Simulation summary

[r2SCAN meta-GGA] NaCo3O6 (Cmcm): mean atomic volume = 11.3 A^3/atom
[r2SCAN meta-GGA] Ru2B (P-3m1): heat of formation = 0.10 eV per atom
[r²SCAN+rVV10] Gd5IrSb4(001) surface (I4/m): ionization potential = 4.34 eV
[r2SCAN meta-GGA] IrCu2Zn (P4/mmm): calculated band gap E_g = 0.00 eV